First-principles data

wurtzite aluminum nitride, selenium-on-nitrogen substitution (SeN), charge 0, spin 1/2, about Cs symmetry, nucleus: N with 4 Al at 1.86 to 1.90 Å, 1.88 Å from the atom with the most spin, mean of 2 alike by r2SCAN on HSE06 geometries -> ¹⁴N NQCC -0.61 MHz, Voronoi atomic spin population ρ 0.057 electrons